Computed values

According to r²SCAN shifted to the HSE06 gap, orthorhombic lutetium oxycarbonate (No. 63) has a n (E ∥ a, λ = 589 nm) of 1.82, an index of refraction for b-polarized light (589 nm) of 1.92 and a n (E ∥ c, λ = 589 nm) of 1.91. At the r²SCAN+U shifted to the HSE06 gap level, trigonal YFePoO6 (No. 163) shows a refractive index perpendicular to the c axis at 589 nm of 2.23 and a n (E ∥ c, λ = 589 nm) of 2.10. According to r²SCAN+rVV10 shifted to the HSE06 gap, trigonal Nb3SBrCl6 (No. 156) has a refractive index perpendicular to the c axis at 589 nm of 2.14 and a n (E ∥ c, λ = 589 nm) of 2.57. According to r²SCAN+U+rVV10 shifted to the HSE06 gap, CdCl2-type nickel(II) iodide has a refractive index perpendicular to the c axis at 589 nm of 2.62 and a n (E ∥ c, λ = 589 nm) of 2.51. According to r²SCAN shifted to the HSE06 gap, monoclinic Rb4GeSiO6 (No. 8) has an index of refraction for b-polarized light (589 nm) of 1.59, a refractive index n for 589 nm light polarised almost normal to the a–b plane of 1.63 and a refractive index at 589 nm for light polarized at 7° to a of 1.64. At the r²SCAN shifted to the HSE06 gap level, monoclinic Ca3Al2N4 (No. 12) shows an index of refraction at 589 nm for light polarized 17° from the c-axis of 2.22, an index of refraction for b-polarized light (589 nm) of 2.27 and a refractive index at 589 nm for light polarized at 58° to a of 2.38. At the r²SCAN shifted to the HSE06 gap level, rhombohedral TlAg2AlF6 (No. 148) shows a refractive index perpendicular to the c axis at 589 nm of 1.73 and a n (E ∥ c, λ = 589 nm) of 1.82. At the r²SCAN shifted to the HSE06 gap level, orthorhombic K2Am2Ti3O10 (No. 42) shows a n (E ∥ a, λ = 589 nm) of 2.26, an index of refraction for b-polarized light (589 nm) of 2.29 and a n (E ∥ c, λ = 589 nm) of 2.18. At the r²SCAN+U shifted to the HSE06 gap level, YScCr2O6 (R3) shows a refractive index perpendicular to the c axis at 589 nm of 2.16 and a n (E ∥ c, λ = 589 nm) of 2.11. According to r²SCAN+rVV10 shifted to the HSE06 gap, monoclinic C8H18N2O9 (No. 13) has a refractive index at 589 nm for light polarized at 58° to a of 1.48, an index of refraction for b-polarized light (589 nm) of 1.62 and an index of refraction at 589 nm for light polarized 27° from the c-axis of 1.65. At the r²SCAN shifted to the HSE06 gap level, orthorhombic Li8Sb2Se (No. 71) shows a n (E ∥ a, λ = 589 nm) of 2.93, an index of refraction for b-polarized light (589 nm) of 3.24 and a n (E ∥ c, λ = 589 nm) of 3.08. At the r²SCAN shifted to the HSE06 gap level, Fe2Si3 (P-4c2) shows a refractive index perpendicular to the c axis at 589 nm of 5.37 and a n (E ∥ c, λ = 589 nm) of 6.21. At the r²SCAN shifted to the HSE06 gap level, monoclinic CaLaPuN3 (No. 11) shows a n (E ∥ c, λ = 589 nm) of 2.70, an index of refraction for b-polarized light (589 nm) of 3.96 and a n (E ∥ a, λ = 589 nm) of 3.99. According to r²SCAN+rVV10 shifted to the HSE06 gap, monoclinic C34H28N4 (No. 12) has an index of refraction for b-polarized light (589 nm) of 1.57, an index of refraction at 589 nm for light polarized 5° from the c-axis of 1.98 and a refractive index at 589 nm nearly parallel to a* of 2.37. According to r²SCAN+rVV10 shifted to the HSE06 gap, monoclinic SrHfBr6 (No. 12) has an index of refraction for b-polarized light (589 nm) of 1.96, an index of refraction at 589 nm for light polarized 36° from the c-axis of 1.97 and a refractive index at 589 nm for light polarized at 19° to a of 1.99. According to r²SCAN+rVV10 shifted to the HSE06 gap, monoclinic TlOsH2Br8 (No. 12) has a refractive index at 589 nm for light polarized at 32° to a of 1.50, an index of refraction at 589 nm for light polarized 41° from the c-axis of 1.50 and an index of refraction for b-polarized light (589 nm) of 2.43.